Formula  Space group  Case  Functional  Remark  Result
AgMoO₃  Pm3̄m  -  r2SCAN  -  crystallographic density Dx 7.12 g/cc; E_hull (compound itself excluded from the hull) 145 meV/atom; cohesion energy 4.91 eV atom⁻¹; electronic DOS g(EF) 0.23 per eV per atom
Pb₂Y₄N₃  P3̄m1  -  r2SCAN  -  crystallographic density Dx 7.70 g/cc; cohesion energy 5.41 eV atom⁻¹; electronic DOS g(EF) 0.32 per eV per atom
Tl₃Ga₃SiSe₈  P4̄2c  -  r²SCAN+rVV10  -  magnetization M 0.00 Bohr magnetons per atom
TiCuAg₂  P4/nmm  -  r2SCAN  -  bulk modulus K 118 GPa
Cs₃Sc₇Zr₃S₁₅  Cm  -  r2SCAN  -  cell volume per atom 24.4 Å3/atom
Mg₂Sc₂O₅  Pbam  -  derived from the study of a defect (r²SCAN, against HSE06's band edges), and from the study of self-trapping (r²SCAN, with the carrier's self-interaction removed)  -  energy change on substituting a proton for a hole -1.25 eV
Sr15Cu32MgO32  P-4m2  -  B3LYP  -  formation energy per atom -1.60 eV atom⁻¹
GaSi₃C₃N  Cm  -  r2SCAN  -  formation energy per atom -0.36 eV atom⁻¹
RbReO₄ (rubidium perrhenate)  Pnma  (1 0 0) slab  r²SCAN+rVV10  perhaps lowered by a distortion  E_surf 0.29 J m⁻²
CsTa₁₂W₁₄Sb₄  P4/mmm  -  r2SCAN  -  magnetization M 0.00 Bohr magnetons per atom
CaSb2O6  P63/mcm  (10-13) surface  r2SCAN  -  E_surf 1.13 J m⁻²
MgCdIn2As2Te2  Pmn21  -  r2SCAN  -  magnetization M 0.00 Bohr magnetons per atom
Ruddlesden-Popper strontium orthotitanate  I4/mmm  Na incorporated on the Sr sublattice  derived from HSE06, and from the study of a defect (r²SCAN, against HSE06's band edges)  -  impurity acceptor level depth, measured from the closest band edge 0.82 eV
NaSc₆RuI₁₂  P1  -  HSE06  -  theoretical Eg (direct) 1.81 eV
CdIn2SnAs4  I-42m  -  HSE06  -  theoretical bandgap energy 0.34 eV
MgTe (magnesium telluride)  P4₂/mnm  (3 0 1) slab  r2SCAN  perhaps lowered by a distortion  E_surf 0.31 J m⁻²
TaFeIr₂Al₂  P3̄m1  -  r2SCAN  -  average energy of a set of vacancies 0.82 eV
(NH₄)₆K₃Mg₇Ru₂F₂₇  P3̄  -  HSE06  -  theoretical bandgap energy 4.19 eV
TcZn₃In₈Sn₄Sb₁₆  P4̄m2  -  r²SCAN+rVV10  -  formation energy per atom -0.06 eV atom⁻¹
CsSc₅Hf₂Te₁₂  C2/m  -  r²SCAN+rVV10  -  shear modulus of elasticity 15 GPa; E 37 GPa
AgMg₈Cd₇Te₁₆  Pm  (1 0 0) slab  r2SCAN  -  E_surf 0.27 J m⁻²
Rb₂Si₄O₉  P6₃/m  -  an optimally tuned hybrid (PBE-based, with a spin-orbit correction)  -  theoretical band gap indirectness (E_dir − Eg) from the optimally tuned hybrid 0.37 eV
La₂Ce₄O₁₁  P2₁/c  -  r2SCAN  -  shear modulus of elasticity 67 GPa; E 176 GPa
Pt₄In  Cmmm  -  r2SCAN  -  shear modulus of elasticity 66 GPa; E 181 GPa
SnO (tin monoxide)  P6₃mc  -  r2SCAN  -  magnetization M 0.00 Bohr magnetons per atom
U3Rh4P4  Immm  -  r2SCAN  -  crystallographic density Dx 11.57 g/cc; E_hull (compound itself excluded from the hull) 19 meV/atom; cohesion energy 5.78 eV atom⁻¹; electronic DOS g(EF) 0.58 per eV per atom
Ba₄O(O₂)₃  C2/m  -  r2SCAN  -  magnetization M 0.00 Bohr magnetons per atom
Ti2AgN  P4/nmm  -  r2SCAN  the magnetic order is undecided  max. atomic moment 0.31 Bohr magnetons; volume magnetization μ0M 0.11 T; absolute value of the spin polarization at EF 5 %; magnetic energy difference ΔE = E_other − EFM (lowest-energy other order) 8 meV per magnetic atom
Na2Th2Ir5Si5  P4/nmm  -  r2SCAN  -  formation energy per atom -0.94 eV atom⁻¹
Sc₈WN₁₀  C2/m  -  r2SCAN  -  formation energy per atom -1.86 eV atom⁻¹
Ba3Ga2WO9  P-3m1  -  r2SCAN  -  bulk modulus K 149 GPa
NiGe2  Cmce  (201) surface, no spin  r2SCAN  -  work function φ 4.63 eV